DFT results

the gas-phase dissociative ionization e⁻ + Nb(SiMe3)Cl4 → NbCl4⁺ + SiMe3 + 2 e⁻
functional: r2SCAN-D4//ωB97X-D3(BJ)
remark: not checked against measurements
Eth (thermochemical, 0 K): 9.13 eV

Si (Fd-3m), interstitial K at the perfect screw dislocation, Burgers vector 1/2⟨110⟩, line along ⟨110⟩, core structure: glide set, reconstructed with a double period, one defect per 15.4 Å of line
functional: HSE06 on r2SCAN geometries
remark: not checked against measurements
equilibrium charge state q at the dislocation core for EF = E_VBM + Eg/2: 1 e
stable q (bulk site, EF − EV = Eg/2): 1 e
(+1/-1) transition level above the bulk valence band maximum for the defect in bulk material: 0.87 eV

SiO2 (No. 92), α-cristobalite structure, in tension along [110], other stresses relaxed
functional: r²SCAN
remark: the structure may change to another form before the highest stress; past the first instability in r2SCAN
volume change at 15% tensile strain: 20.6 %
volume change at 15.3% tensile strain: 20.8 %
volume change at 15.6% tensile strain: 20.8 %
volume change at 16.2% tensile strain: 20.9 %
volume change at 17.5% tensile strain: 21.0 %
volume change at 20% tensile strain: 21.5 %

Al(CH3CH(CH2)CH3)(dmap) adsorbed on Al/Cu-terminated η2-CuAl(001) (axes b < c < a), dmap: 1-dimethylamino-2-propoxide
functional: rev-vdW-DF2
remark: this method missed its lab check
formation energy E_f with respect to solid aluminum and gaseous CH4, H2O, NH3 and H2: 3.80 eV

diamond-cubic Ge (No. 227), complex of substitutional As and the vacancy, at the measured lattice, charge -1, atom: Ge with 3 Ge at 2.50 to 2.51 Å, 2.0 Å from the defect
functional: HSE06 ΔSCF on r2SCAN geometries
remark: such values missed their lab check; the ground state's spin is unsure; one k-point can split like atoms by about 0.3 eV
Ge 2p core-electron binding energy shift (ΔCEBE) relative to the pristine lattice: -0.93 eV

Si-O hydrolysis of SiF3-OHf(OH)3 (Hf silicate cluster) aided by H3PO4(aq), 3 further explicit waters, etchant at 1 mol/L, associative path
functional: PBE0-D3(BJ)/SMD//B3LYP-D4
remark: this method missed its lab check; the metal has fewer neighbors than in many solids, so may react far more easily than its film; the metal may hold too few waters; forms with a further bridge, which can be much lower, were left out
activation free energy at 25 °C (largest rise from the reactants or any earlier minimum, on or off the pathway): 55.3 kJ mol⁻¹
log10 of the reaction rate per bond in 1/s from the Eyring equation at 25 °C with 1 M etchant: 3.1

initially bare β-Si3N4(10-10), after adsorbing 4.5 H per nm², 1.32 nm² cell
functional: rev-vdW-DF2//r2SCAN+rVV10
remark: a rebuilt layer, which a real surface needn't reach
surface-modification-induced change in vacuum level relative to the electrostatic potential at the slab center: -0.88 eV

hexagonal GaN, complex of Cd on the Ga site and Fe on the Ga site, charge -1, spin 5/2, about Cs symmetry, nucleus: Ga with 4 N at 1.90 to 1.96 Å, 3.2 Å from the atom with the most spin, mean of 2 alike
functional: PBEsol on HSE06 geometries
remark: the isotropic part lacks core polarization
isotropic hyperfine parameter a(⁶⁹Ga): 13.7 MHz
⁶⁹Ga anisotropic hyperfine parameter b (A∥ = a + 2b): 1.77 MHz

bare Pt(111) surface, ordered monolayer of the sulfonic acid C4H10O3S (R-SO3H → RSO3* + ½ H2, R = butyl), 4.28 molecules per nm², 2 per cell
functional: rev-vdW-DF2
remark: includes a rearrangement of the surface
n(gauche) for the tail bonds: 0 per cell
mean number of adsorbate–substrate bonds: 2.5 per molecule
average O–Pt bond length (molecule–surface): 2.22 Å

(Ba, W) co-doped monoclinic ZrO2 (P21/c) with 3.12% Ba and 3.12% W on the cation sites, stress-free, one quasi-random Zr30BaWO64 cell
functional: r2SCAN+rVV10
remark: not checked against measurements
smallest pseudocubic lattice constant: 5.145 Å
intermediate edge length of the pseudocubic cell: 5.252 Å
largest of the three pseudocubic cell lengths: 5.275 Å

zinc blende GaAs, complex of Si on the Ga site and a vacant Ga site, charge 0, spin 1, about C1 symmetry
functional: r2SCAN on HSE06 geometries
remark: the ground state is unsure
total net spin on arsenic atoms: 1.74 electrons
total net spin on gallium atoms: 0.25 electrons
total net spin on silicon atoms: 0.01 electrons

surface reaction BH2N(C(CH3)(NCH3))(CH3)(ads) → Me-amd(ads) + BH2(ads) on Ru(0001), Me-amd: N,N'-dimethylacetamidinate
functional: harmonic transition-state theory on RPBE//rev-vdW-DF2
log₁₀ of the surface reaction probability per collision from the gas phase at 300 °C: -0.6